Simulation summary

According to scalar-relativistic r²SCAN, an isolated neutral Co–Se atom pair (lowest electronic state found, relative to the separate atoms) (remark: not checked against measurements; r2SCAN's free Co atom has a configuration that isn't the lowest in CCSD(T)) has a V(r = 0.9 Å) of 166.5 eV, a V(r = 1 Å) of 98.62 eV, a V(r = 1.1 Å) of 59.21 eV, a V(r = 1.2 Å) of 35.90 eV, a V(r = 1.3 Å) of 21.27 eV and a V(r = 1.4 Å) of 11.67 eV. At the ωB97X-D3(BJ) level, gaseous Al(CH3CH(CH3)O)(CH2)(CH3) shows a μ of 1.12 D. At the PBEsol on r²SCAN geometries level, the I3 (T2) stacking fault on (0001) in ZnO (zinc monoxide) (P6₃mc, #186) (remark: not checked against measurements) shows a fault energy per unit area of 53.3 mJ/m². At the transition-state theory on rev-vdW-DF2//r²SCAN+rVV10 level, the reaction SiMe2(nBu)(NMe2) → SiMe2(nBu)* + NMe2* (SiMe2(nBu)(NMe2) = butyl(dimethylamino)dimethylsilane) on a-Al₂O₃ with a surface OH coverage of 7.2 per nm² (2.22 nm² cell, gas at 10 Pa) (remark: this method missed its lab check on sticking probabilities; one patch of a glass that a learned potential made; the product can fall back, so it assumes a further step that takes 1 s; the slab has a lower form; with estimated vibrations) shows a log10 of the net rate per site in s⁻¹ at 150 °C, for this reaction in the absence of competing ones of -20.3, a log10 of the net rate per site in s⁻¹ at 250 °C, for this reaction in the absence of competing ones of -19.8, a log10 of the net rate per site in s⁻¹ at 350 °C, for this reaction in the absence of competing ones of -19.5 and a log10 of the net rate per site in s⁻¹ at 450 °C, for this reaction in the absence of competing ones of -19.2. At the r²SCAN+rVV10 level, the band of the bend of OH bonded to Si (mixed with the rock of CH3 bonded to N; the higher in wavenumber of 2 such; 2 modes per cell) at the reacting site before the step O-H* + O-Hf(C5H5)(NMe2)2* → (O)2Hf(C5H5)(NMe2)* + HNMe2 (earlier: HfCp(NMe2)3 binds at O-H and loses NMe2 as HNMe2) on OH-terminated amorphous SiO₂ (4.1 OH nm⁻²) (1.5 nm² cell) (remark: one small patch, and a learned potential made the glass) shows a relative contribution of the named vibration to the band of 51 %. According to r²SCAN+rVV10, monoclinic (P21/c) Hf0.5Zr0.5O2 with Gd on 6.25% of the cation sites and F on 3.12% of the anion sites (stress-free, one quasi-random Hf15Zr15Gd2O62F2 cell) has a mean qB(Gd) of 2.21 e, a mean qB(Hf) of 2.72 e, a mean qB(Zr) of 2.68 e, a mean qB(O) of -1.35 e and a mean qB(F) of -0.81 e. According to DFT-r2SCAN, the Σ41 (540)[001] symmetric tilt grain boundary in fcc Al has a d_min(Al-Al) of 2.54 Å. According to DFT-HSE06, an O vacancy with added NH near the interface of amorphous HfO2 on amorphous In2O3 (2.4 Å into the amorphous In2O3 from interface 1) (remark: one site in one model; a lower structure may be missing; the passivant doesn't stay bonded at the defect; includes a wider rearrangement of the stack; its depth differs with its charge; not checked against measurements) has a binding energy (positive if bound) relative to a free NH radical, charge +2 before and after of 1.49 eV. At the TASK on r²SCAN geometries level, the 4H polytype of SiC (P6₃mc) in which arsenic occupies 1.56% of the silicon sites (7.6×10²⁰ dopants per cm³) (periodic array of neutral dopants, site beside 4 C (quasi-cubic), at the undoped r2SCAN lattice, site symmetry 3m, no spin-orbit coupling) (remark: not checked against measurements; another form is close in energy, and other methods may prefer it) shows a Fermi energy above the conduction band edge for jellium doping of the pure host to the same electron density of 0.337 eV. According to r²SCAN+rVV10, the 180° DW on (010) in o-Zr₀.₇₅Hf₀.₂₅O₂ (Pca21) (with the tetragonal pattern kept and the polar layers shifted by half a cell, cations ordered with one Hf in each 12-atom cell) (remark: not checked against measurements) has a ΔP across the domain wall with O confined to its cation tetrahedron of 107.8 μC/cm² and an expansion perpendicular to the domain wall of 8 pm. At the r²SCAN+rVV10 level, a neutral C atom on N's site in clean AlN(11-20) surface (1.07 nm² cell) (remark: its k-points omit Γ, so the gap may be too wide) shows a calculated gap of the thin slab with its surface states (with C in the fifth atomic layer) of 0.98 eV. At the HSE06 ΔSCF on r²SCAN geometries level, an O atom (neighbours Zn at 1.88 Å (which has 4 O), Zn at 1.93 Å (4 O), In at 2.07 Å (5 O); 3.32 Å from the defect) at an O vacancy (charge 0; the missing O was bonded to 3 In; nearest metals In at 1.8 Å, In at 1.9 Å, In at 2.3 Å, Zn at 3.1 Å and Zn at 3.2 Å) in non-crystalline In-Zn oxide of metal composition In:Zn = 1:5 (remark: not checked against measurements; a learned potential made the glass) shows an O 1s chemical shift in binding energy, referenced to the average of all O sites in the defect-free film of -0.56 eV. At the PW6B95-D3(BJ)//ωB97X-D3(BJ) level, the ZnH(CH₃)···BH₂CH₃ product complex formed by gas-phase ligand exchange between Zn(CH₃)₂ and BH₃ (singlet) (remark: not checked against measurements) shows a 298 K enthalpy referenced to the isolated reactants of -137.6 kJ/mol. According to DFT-PBEsol, a superlattice of alternating (110) layers of perovskite SrTiO₃ and LaAlO₃ (1 and 1 cation planes in turn, stress-free, space group Pmma, pseudocubic axes a ≤ b) (remark: the same calculation in r2SCAN+rVV10 missed its lab check; its symmetry isn't settled; omits the quantum motion that keeps real SrTiO3 non-polar) has a wavenumber of the soft transverse optical phonon polarised along a of 99 cm^-1, a frequency of the b-polarised soft phonon of 99 cm^-1, a soft-mode wavenumber along c of 149 cm^-1, a Δε_soft/ε_ion along a of 0.32, a soft-mode fraction of the ionic dielectric constant along b of 0.32 and a soft-mode fraction of the ionic dielectric tensor component ε_ion,cc of 0.60. According to r²SCAN-D4/SMD//B3LYP-D4, the aqueous reaction of H₃PO₄ with Si(NH₂)₃–NHSi(NH₂)₃ (a molecular model of silicon nitride) to cleave the Si–N linkage (3 further explicit waters, etchant at 1 mol/L, associative path) (remark: this method missed its lab check) has a relative Gibbs energy of the post-reaction complex (25 °C, separated reactants as zero) of -125.4 kJ/mol. According to HISS + transition-state theory with r²SCAN prefactors, an O vacancy in amorphous Ga-Zn oxide (Ga:Zn = 5:1) (174-atom sample no. 8) (remark: a learned potential made the glass; not checked against measurements) has a log10 diffusion coefficient (cm²/s) of the defect with charge +2 at T = 100 °C of -26.8, a log10 diffusion coefficient (cm²/s) of the defect with charge +2 at T = 200 °C of -21.4, a log10 diffusion coefficient (cm²/s) of the defect with charge +2 at T = 300 °C of -17.9 and a log10 diffusion coefficient (cm²/s) of the defect with charge +2 at T = 400 °C of -15.5.